DFT results

Compound	Case	Method	Remark	Energy of the heaped or upright form relative to the flat-lying form [eV]
cluster of 3 Pt atoms on the bare TiC(100) surface	prior to any reaction with the substrate	r²SCAN+rVV10	this method missed its lab check	1.13
a 4-atom Nb cluster on Ag(111)	unreacted with the surface	PBEsol	the same calculation in r2SCAN+rVV10 missed its lab check	0.97
Sb5 cluster on Ir(111)	prior to any reaction with the substrate	r²SCAN+rVV10	this method missed its lab check; the program warned about an electronic state	3.38
a 4-atom Co cluster on hydroxylated monoclinic HfO2(-111), with 2.3 terminal OH and 2.3 bridging OH per nm²	unreacted with the surface	rev-vdW-DF2	the same calculation in r2SCAN+rVV10 missed its lab check	-0.57
5-atom Sn nanocluster on Mo(110) with O occupying threefold hollows in a (2×1) superstructure at 50% of a monolayer	prior to any reaction with the substrate	RPBE	the same calculation in r2SCAN+rVV10 missed its lab check; a larger cell may hold a lower, longer shape	0.40
5-atom tantalum nucleus on the surface of monolayer MoTe₂	prior to any reaction with the substrate	rev-vdW-DF2	the same calculation in r2SCAN+rVV10 missed its lab check; the flat form isn't level	-1.92
Bi cluster of 4 atoms on the hydroxylated α-Al₂O₃(0001) surface, with 15.3 bridging OH per nm²	prior to any reaction with the substrate	HSE06+D3(BJ)//r²SCAN+rVV10	the same calculation in r2SCAN+rVV10 missed its lab check; the flat form isn't level	-1.55
5-atom Pd cluster on TiN(111) terminated by a complete O layer at the positions of the next N layer	prior to any reaction with the substrate	r²SCAN+rVV10	this method missed its lab check; an idealized termination	-1.22
a 5-atom Mg cluster on Al(111)	unreacted with the surface	r²SCAN+rVV10	this method missed its lab check	0.43
cluster of 4 Bi atoms on the bare RuO₂(110) surface	prior to any reaction with the substrate	PBEsol	the same calculation in r2SCAN+rVV10 missed its lab check; the slab's magnetism may be an artefact	0.52
cluster of 2 tin atoms on an octahedrally coordinated (1T) PtSe₂ monolayer	prior to any reaction with the substrate	r²SCAN+rVV10	this method missed its lab check	0.86
cluster of 4 Re atoms on the bare AlN(101̄0) surface	prior to any reaction with the substrate	r²SCAN+rVV10	this method missed its lab check	0.97
a 5-atom Re cluster on Ti(0001)	unreacted with the surface	r²SCAN+rVV10	this method missed its lab check; the slab's magnetism may be an artefact	2.04
Al_6 cluster on α-cristobalite SiO₂(101) (2.4 OSiMe3/nm², 2.4 OH/nm²)	prior to any reaction with the substrate	r²SCAN+rVV10	this method missed its lab check; may include a change of the surface itself; an atom lies within the surface; rests on an intact structure that is metastable against reacting with the surface; the flat form isn't level	-1.07
a 5-atom Pd cluster on bare ZrN(100)	unreacted with the surface	r²SCAN+rVV10	this method missed its lab check; the program warned about an electronic state	-0.43
a 6-atom Mg cluster on bare GaAs(110)	unreacted with the surface	HSE06+D3(BJ)//r²SCAN+rVV10	the same calculation in r2SCAN+rVV10 missed its lab check; the flat form isn't level	0.66
Sn_4 on bare Ge(100)-p(2×2) with tilted (buckled) dimers	prior to any reaction with the substrate	rev-vdW-DF2	the same calculation in r2SCAN+rVV10 missed its lab check; the flat form isn't level	1.19
cluster of 6 magnesium atoms on an octahedrally coordinated (1T) HfS₂ monolayer	prior to any reaction with the substrate	rev-vdW-DF2	the same calculation in r2SCAN+rVV10 missed its lab check; the flat form isn't level	-0.56
cluster of 5 Pt atoms on the bare RuAl(110) surface	prior to any reaction with the substrate	PBEsol	the same calculation in r2SCAN+rVV10 missed its lab check; a larger cell may hold a lower, longer shape	1.21
2-atom Pt nanocluster on β-Si₃N₄(101̄0) whose surface holds 4.5 NH₂ and 4.5 NH per nm²	prior to any reaction with the substrate	HSE06+D3(BJ)//r²SCAN+rVV10	the same calculation in r2SCAN+rVV10 missed its lab check; may include a change of the surface itself; an atom lies within the surface; a lower flat form between the capping groups may have been missed	0.16
a 6-atom Pd cluster on W(110), with half a layer of O in threefold hollows (2×1)	unreacted with the surface	r²SCAN+rVV10	this method missed its lab check; a larger cell may hold a lower, longer shape; the flat form isn't level	1.29
a 4-atom Zn cluster on bare NiAl(110)	unreacted with the surface	r²SCAN+rVV10	this method missed its lab check; a larger cell may hold a lower, longer shape	0.58
a 4-atom Nb cluster on bare MgO(100)	unreacted with the surface	r²SCAN+rVV10	this method missed its lab check	1.45
a 3-atom Zn cluster on Ru(0001), with a full layer of H in fcc hollows	unreacted with the surface	RPBE	the same calculation in r2SCAN+rVV10 missed its lab check	-0.07